Formula & Space group & System & Theory & Remark & Result \\
\hline
In-Ga-Zn oxide (amorphous, 3:2:1 metal atomic ratio) & - & O atom (bonded to 2 In and 1 Ga; 2.80 Å from the defect) at an O vacancy holding one H (charge +1; as H on metal; the missing O was bonded to 2 In, 1 Ga and 1 Zn; nearest metals Ga at 1.9 Å, Zn at 2.1 Å, In at 2.3 Å, In at 2.7 Å and In at 3.2 Å) & DFT (r2SCAN) & not checked against measurements; a learned potential made the glass; without the cell's charged background, about 0.2 eV higher per unit of positive charge; with the core hole its sign may differ & initial-state O 1s binding-energy shift (relative to its element's mean in the defect-free film) 0.08 eV; initial-state O 1s binding-energy shift (relative to the same atom without the defect) 0.16 eV \\
additional B atom in a-WN & - & in one cell, at the highest saddle of the easiest endless path, with nearby atoms N 1.48, N 1.50, W 2.14, W 2.31, W 2.60 Å away, without zero-point energy & RPBE on rescaled r²SCAN geometries & not checked against measurements; for H in metallic glasses such barriers are mostly above the measured ones; a learned potential made the glass & activation energy of permeation (per atom, from α-rhombohedral B) 2.25 eV \\
the reaction AlCl3* → AlCl2* + Cl* on Al-terminated Al3Ti(110) precovered with 17.9 Ti per nm² & - & 1.4 nm² cell & rev-vdW-DF2 & this method missed its lab check on clean surfaces' barriers; the surface itself rearranges; the program warned about an electronic state & energy of the transition state relative to the gas-phase reactant -3.30 eV; energy of the transition state less that on the clean surface, both relative to the gas -1.48 eV \\
Si(111), with one H on each top Si atom & - & surface Si atom (bonded to 3 Si, and to O of the adsorbate; level with the adsorbate-free surface's top heavy atom) beside reacted acetone (turned into C3H7O (with H from the slab, on Si)), coverage 0.87 per nm² & PBEsol ΔSCF on r²SCAN+rVV10 geometries & other products may be lower & core-level Si 2p3/2 binding energy (from the vacuum level of the adsorbate-free surface, calibrated to one measured line) 104.76 eV; core-level Si 2p3/2 binding-energy shift (relative to the substrate's own line) 0.63 eV \\
amorphous SiO2 with 4.1 Si-CH3 per nm² & - & recoil ejection of Si(CH3) from the surface, kick along the outward normal to the group Si(CH3) as a whole, which has 3 Si-O bonds to the surface and whose Si lies 2.25 Å below the highest atom, 1.45 nm² cell at 0 K, one trajectory after a recoil of 30.63 eV & r²SCAN molecular dynamics & a learned potential made the glass & angle of its flight from the normal (as the SiO comes clear) 50 degrees; kinetic energy of its lateral motion (as the SiO comes clear) 0.69 eV; kinetic energy of its rotation and vibration (as the SiO comes clear) 1.10 eV; kinetic energy of the slab (as the SiO comes clear) 2.93 eV; largest displacement in the slab (as the SiO comes clear) 2.01 Å \\
Mg monomer at a close-packed step on Ag(100) & - & - & r²SCAN+rVV10 & - & distance to the nearest Ag atom (at the step's foot) 2.75 Å; Bader charge (at the step's foot) 1.21 e; magnitude of its Hirshfeld spin moment (at the step's foot) 0.00 μB \\
orthorhombic ordered Mg0.5Zn0.5O & Pmc21, #26 & Pd substitutional on Zn (Pd_Zn), chemically ordered alloy & hybrid DFT (HSE06) & - & zero phonon line (electron capture at charge +1) 2.32 eV; relaxation energy (electron capture at charge +1) 0.91 eV; mean phonon energy (electron capture at charge +1) 71 meV; lower bound on the Huang Rhys factor (electron capture at charge +1) 12.7; classical barrier to nonradiative capture (electron capture at charge +1) 0.55 eV; emission peak if radiative (electron capture at charge +1) 1.42 eV \\
o-Hf0.5Zr0.5O2 (Pca2₁, polar) & - & (011) film, +3% biaxial strain, Hf16Zr16O64 SQS cell, homogeneous polarization switching via the tetragonal phase & DFT-LDA & the same calculation in r2SCAN+rVV10 missed its lab check; the tetragonal structure is distorted; real films switch at far lower fields & intrinsic coercive field from the path's steepest slope (forward) 14.1 MV/cm; intrinsic coercive field from the path's steepest slope (backward) 13.8 MV/cm \\
reaction IrCl(CO)3* → IrCl(CO)2* + CO* on Si-terminated IrSi(011) (axes b < a < c) precovered with 7.6 CH3 per nm² & - & simulation cell of 1.57 nm² in the surface plane & harmonic transition-state theory on optB88-vdW//rev-vdW-DF2 & the same calculation in rev-vdW-DF2 missed its lab check on clean surfaces' barriers; an adsorbed state may be short-lived; the layer rearranges into a higher form than its reference, and a lower one may exist; may be too fast, as any rise to the separated fragments isn't counted & log10 of the forward rate constant in s⁻¹ (200 °C) -1.4; log10 of the forward rate constant in s⁻¹ (300 °C) 0.6; log10 of the forward rate constant in s⁻¹ (400 °C) 2.0 \\
gas-phase dissociative electron attachment e⁻ + SnHEt3 → SnHEt2 + C2H5⁻ & - & - & CCSD(T)//ωB97X-D3(BJ) & not checked against measurements & thermochemical threshold energy at 0 K 3.03 eV \\
α-Al2O3(0001) after fluorination, with 15.3 bridging F per nm² & - & recoil ejection of AlF3 from the surface, E_kick = 6.572 eV away from the surface along its normal, on AlF3 as a whole incl. bridging ligands, single run, 3 Al-O and 3 F-Al anchoring bonds, Al 0.84 Å below the topmost atom, 1.37 nm² cell, 0 K & r²SCAN molecular dynamics & may be off, as the trajectory didn't conserve energy well & magnetic moment within the AlF3's atomic spheres (at 15.09 fs) 0.00 μB; magnetic moment within the AlF3's atomic spheres (at 37.54 fs) 0.00 μB; magnetic moment within the AlF3's atomic spheres (at 79.54 fs) 0.00 μB; magnetic moment within the AlF3's atomic spheres (at 145.54 fs) 0.00 μB; magnetic moment within the AlF3's atomic spheres (at 223.53 fs) 0.00 μB \\
V_O+H complex in a-InGeO with In:Ge = 5:1 & - & - & DD-PBE0 & a learned potential made the glass; not checked against measurements; some of its traps are shallow in r2SCAN, and may ionise in a larger cell & standard deviation over sites of the transition level (+1/-1) 0.38 eV; standard deviation over sites of the transition level (+1/-1, after any downhill hop at each charge) 0.34 eV \\
clean TiC(100) surface with an adsorbed Fe_5 cluster & - & most stable 3D or vertical isomer & r²SCAN+rVV10 & - & shortest Fe-Fe distance within the cluster 2.34 Å; shortest distance to a surface C atom 1.87 Å; net Bader charge on the cluster 0.77 e; net Hirshfeld spin moment on the cluster 13.9 μB; adhesion energy against the free cluster frozen in this shape (positive if bound) 8.62 eV \\
interstitial H in amorphous Ga-Zn oxide (Ga:Zn = 2:1) & - & 168-atom sample no. 1 & DD-PBE0 + transition-state theory with r²SCAN prefactors & a learned potential made the glass; the activation energy is too high, to judge by measurements & log10 of the defect's diffusivity in cm²/s (at 100 °C, Fermi level at the conduction band minimum, with trapping at charge -1) -30.1; log10 of the defect's diffusivity in cm²/s (at 200 °C, Fermi level at the conduction band minimum, with trapping at charge -1) -23.8; log10 of the defect's diffusivity in cm²/s (at 300 °C, Fermi level at the conduction band minimum, with trapping at charge -1) -19.7; log10 of the defect's diffusivity in cm²/s (at 400 °C, Fermi level at the conduction band minimum, with trapping at charge -1) -16.8 \\
cubic iridium (Ir) & Fm-3m, #225 & cleavage fracture along a (111) sheet of O_i defects, O at the cleaved surface after relaxation, O areal density 3.91 nm⁻², i.e. 1 per 4 in-plane primitive cells, uncharged cell, interlayer spacing 2.22 Å at the cut & DFT (r2SCAN) & - & Bader charge of O -0.81 e; shortest O-Ir distance 2.044 Å; height of O above the outermost host atom 1.26 Å \\
amorphous Ga-Zn mixed oxide with a molar Ga-to-Zn ratio of 1:2 & - & Zn atom (bonded to 4 O; 3.67 Å from the defect) at an O vacancy (charge 0; the missing O was bonded to 4 Zn; nearest metals Zn at 1.4 Å, Zn at 1.4 Å, Zn at 1.7 Å, Zn at 3.1 Å and Zn at 3.4 Å) & LAK on r²SCAN geometries & such values missed their lab check; a learned potential made the glass & quadrupole coupling C_Q of ⁶⁷Zn 18.4 MHz \\